First-principles data

When Ag6Sn [R-3m] is calculated with PET-OMat-S (machine-learned potential) (remark: without LO-TO splitting), the top zone-centre optical mode is 133 cm^-1.
When Au5Ge [#155] is calculated with HSE, the formation energy is 0.05 eV atom⁻¹.
We ran r²SCAN on MgAuSb [#216] and found that its lowest zone-center optical phonon frequency (negative if imaginary) is 119.5 cm^-1.
We ran MACE-MPA-0 (machine-learned potential) on Pt3ZrO [#221] (on the lattice of Ti3ZrO) and found that its VRH shear modulus G is 33.22 GPa, its VRH Young's modulus is 94.99 GPa, its elastic stiffness constant C11 is 310.2 GPa, its elastic stiffness constant C12 is 183.0 GPa, its elastic stiffness constant C44 is 20.82 GPa and its Poisson's ratio (Hill) is 0.430.
We ran GGA-PBEsol on Pb2LaNbO6 [#12] and found that its formation energy is -2.33 eV atom⁻¹.
We ran MEAM (force field) on Co5Al6 [Immm] (+1.6% uniaxial strain along [100]) and found that its strain energy per atom is 2.473 meV per atom and its uniaxial tensile stress (negative in compression) is 3.923 GPa.
We ran PET-OMAD-S (machine-learned potential) on LuPt7 [#225] and found that its lowest zone-center optical phonon frequency (negative if imaginary) is 82.74 cm^-1.
We ran optB88-vdW on C7H6N4Se [#2] (remark: doubtful) and found that its directional harmonic mean hole mass ⟨1/m_h*⟩⁻¹ is 2.287 m_e.
We ran MACE-MPA-0 (machine-learned potential) on Cs5AuO2S [#123] and found that its lowest zone-center optical phonon frequency (negative if imaginary) is 19.45 cm^-1.
When Fe2Si [P-3m1] (+1.6% uniaxial strain along [0001]) is calculated with HSE12, the net spin moment is 1.58 μB/atom.
When Rb3NbSe3Te [#160] is calculated with r²SCAN, the average volume per atom is 37.9 Å3/atom.
When TaTi2SiC4 [P3m1] is calculated with r²SCAN, the unit-cell parameter a is 3.284 Å, the c-axis length is 10.88 Å, the density is 5.768 g/cm^3, the mean NN distance is 1.982 Å, the shortest C–neighbor distance in the first coordination shell is 1.878 Å and the largest C–ligand distance in the first coordination shell is 2.128 Å.
When Sn5S3Se6Te [#156] (on the lattice of Pt5S3Se6Te) is calculated with N12, the theoretical bandgap energy is 0.00 eV.
When Cs2SeI6 [Fm-3m] is calculated with r2SCAN+D3(BJ)-ATM (remark: doubtful), the direction-averaged optical dielectric constant is 5.858 and the n_avg (long-wavelength limit, mean over directions) is 2.420.
We ran rSCAN on MnP-type PdSi [#62] and found that its DOS within ~0.2 eV of E_F is 0.233 states/eV per atom.
We ran r²SCAN on Ru3Ni [#25] and found that its unit-cell parameter a is 2.694 Å, its unit-cell parameter b is 4.181 Å, its c-axis length is 4.577 Å, its density is 11.66 g/cm^3, its mean NN distance is 2.580 Å and its shortest Ni–neighbor distance in the first coordination shell is 2.564 Å.
When Y4BiSb3 [#65] (at 2 GPa) is calculated with r²SCAN, the average volume per atom is 29.4 Å3/atom.
We ran r²SCAN on LaZn3Al [#107] (-0.8% uniaxial strain along [110]) and found that its theoretical bandgap energy is 0.00 eV.
We ran r²SCAN on Ba2CdP2 [#36] and found that its CBM effective mass is 0.23 m_e.
When La2AsSe [P4/mmm] is calculated with r2SCAN+SOC (remark: doubtful: it includes the strain energy of another functional's geometry), the total-energy difference E − E(ordered Pmmn) is 3.224 meV per atom.
When PdGaCl6 [P-1] is calculated with r²SCAN (remark: doubtful: the average over energy may be far from the value at the Fermi level itself, and can even change the other way), the DOS within ~0.2 eV of E_F is 0.632 states/eV per atom.
When TiSnS4 [#115] is calculated with mBEEF (remark: doubtful: it includes the strain energy of another functional's geometry), the formation energy is -0.88 eV atom⁻¹.
We ran HSE on H4SnNCl3 [#146] and found that its theoretical bandgap energy is 3.43 eV.
When KVSe2 [P63/mmc] (on the lattice of KNbSe2) is calculated with GW (G0W0 from PBEsol), the theoretical bandgap energy is 0.49 eV.
When Zr6PtSe2 [P-62m] is calculated with GGA-PBEsol, the average volume per atom is 19.6 Å3/atom.
When Co3CuNi4 [#8] (+1.5% biaxial strain in the (001) plane) is calculated with r²SCAN, the average volume per atom is 10.9 Å3/atom.
When Ca2TaN3 [#12] is calculated with r²SCAN, the mean Ca-site bond distance (CN = 6) is 2.456 Å.
When PbB2Te4 [#97] is calculated with GGA-PBEsol, the average volume per atom is 26.3 Å3/atom.
When LuBiH2O2S2 [Pm] (on the lattice of YLuH2O2S2) is calculated with HSE, the theoretical lowest direct bandgap is 2.911 eV.
We ran GGA-PBEsol on CsScMnI6 [#149] and found that its formation energy is -1.22 eV atom⁻¹.
When Hf2FeZn [#123] is calculated with PBEsol+SOC, the DOS within ~0.2 eV of E_F is 0.629 states/eV per atom, the maximum local spin moment is 0.688 μ_B and the largest orbital moment magnitude on any atom is 0.024 μ_B.
We ran r²SCAN on Pd2Te [#194] and found that its formation energy is -0.25 eV atom⁻¹.